wurtzite aluminum nitride, (C_N + O_N) complex, charge +1, spin 1/2, about C1 symmetry, nucleus: Al with 3 N at 1.86 to 1.89 Å and 1 C at 2.04 Å, 2.04 Å from the atom with the most spin by DD-PBE0 on HSE06 geometries (remark: the isotropic part lacks core polarization) → isotropic ²⁷Al hyperfine coupling a 50.0 MHz, axial ²⁷Al hyperfine coupling b (A∥ = a + 2b) 18.6 MHz
θ-Al2O3 (C2/m), F on O's site next to N on O's site, charge +1, spin 1/2, on the O site with 3 Al at a mean 1.83 Å and the O site with 3 Al at a mean 1.79 Å, about C1 symmetry, nucleus: Al with 3 O at 1.75 to 1.79 Å and 1 N at 1.83 Å, 1.83 Å from the atom with the most spin by DD-PBE0 on HSE06 geometries (remark: the isotropic part lacks core polarization) → isotropic ²⁷Al hyperfine coupling a -34.3 MHz, axial ²⁷Al hyperfine coupling b (A∥ = a + 2b) -0.78 MHz
α-quartz germania (P3₁21), (Al_Ge + P_Ge) complex, charge +1, spin 1/2, about C1 symmetry, nucleus: Al with 4 O at 1.69 to 1.85 Å, part of the defect, 1.85 Å from the atom with the most spin by HSE06 (remark: HSE06, which gave the structure, may spread the hole too far; the isotropic part lacks core polarization) → isotropic ²⁷Al hyperfine coupling a -27.0 MHz, axial ²⁷Al hyperfine coupling b (A∥ = a + 2b) 0.97 MHz